TlGaSeTe (Pm); PBEsol; theoretical band gap 0.24 eV
Ag₂GaAlS₄ (I-4), +0.8% biaxial strain parallel to (001); WC; energy relative to the unstrained cell 0.542 meV/atom; mean in-plane stress, positive in tension 0.497 GPa
ordered In₀.₇₅Ga₀.₂₅Se (P3m1), -0.5% biaxial strain parallel to (0001); rev-vdW-DF2; volume 28.6 Å³/atom
ordered Hf₀.₂₅Zr₀.₇₅S₂ (P-4m2); LDA; electron effective mass 0.22 m_e
ordered Al₀.₇₅In₀.₂₅P (P-43m), -1% [001] uniaxial strain; PBEsol; lowest optical phonon at the zone centre (negative if imaginary) 90.64 cm⁻¹
EuGaAl₃ (I-4m2), -2% biaxial strain parallel to (001); PBEsol; lattice constant a 4.226 Å; lattice constant c 11.10 Å; density 5.071 g/cm³; mean distance to the nearest neighbour 2.693 Å; shortest distance from Al to its first shell of neighbours 2.510 Å; longest distance from Al to its first shell of neighbours 2.603 Å
Cr₃Se₄ (C2/m), lattice fixed to that of Ni₃Se₄; r2SCAN; magnetic moment 1.14 μB/atom
In₃P₂Sb (P3m1), +1% biaxial strain parallel to (0001); PET-OMAD-S (machine-learned potential); volume 28.6 Å³/atom
RuNbO₄ (Cmmm), [100] axis strained by +3.6%, remaining dimensions unchanged; MACE-MPA-0 (machine-learned potential); energy relative to the unstrained cell 15.60 meV/atom; uniaxial stress, positive in tension 11.63 GPa
K₄CuAgP₂ (C2/m), +0.5% biaxial strain parallel to (100); PBEsol; electron effective mass 0.38 m_e
tetragonal Mg₂TiO₄, -4.5% biaxial strain parallel to (001); LDA; electron effective mass 2.67 m_e
BaSrHf₂O₆ (Amm2); PBEsol; hole mass (harmonic mean over directions) 0.858 m_e
HfSeTe (P2/m), +2.4% [100] uniaxial strain; MACE-MPA-0+D3(BJ) (machine-learned potential); lowest optical phonon at the zone centre (negative if imaginary) 52.11 cm⁻¹
InSbSe2Te, sheet; PBE; electron effective mass 0.26 m_e
Sr₂ZrVO₆ (P4/mmm); PET-OMat-S (machine-learned potential); shear modulus (Hill average) 94.43 GPa; Young's modulus (Hill average) 235.5 GPa; elastic constant C11 299.9 GPa; elastic constant C12 79.90 GPa; elastic constant C13 77.39 GPa; elastic constant C33 327.6 GPa
SnSi₁₁ (R3); optB88-vdW; electron effective mass 0.28 m_e